| compound | case | functional | remark | result |
|---|---|---|---|---|
| bare Cu(111) | H2 adsorbed on a full inhibitor layer of 2,2,6,6-tetramethyl-3,5-heptanedione (enol) (bound by Hthd → C11H19O2* + ½ H2; 1.3 per nm²), 1.48 nm² cell | r²SCAN+rVV10 | - | change in the cell's dipole moment on adsorption (positive if its positive end points outward) 0.01 e Å; change in work function on adsorption -0.01 eV; zero-point correction to the adsorption energy 0.05 eV; harmonic entropy of adsorption (250 °C, 1 bar) -83 J/(mol K) |
| amorphous HfO2 with 6.7 F per nm² | (dimethylamino)trimethylsilane adsorbed, 1.19 nm² cell | r²SCAN+rVV10 | one patch of a glass that a learned potential made; the slab has a lower form | change in the cell's dipole moment on adsorption (positive if its positive end points outward) 0.58 e Å; zero-point correction to the adsorption energy 0.10 eV; harmonic entropy of adsorption (250 °C, 1 bar) -216 J/(mol K) |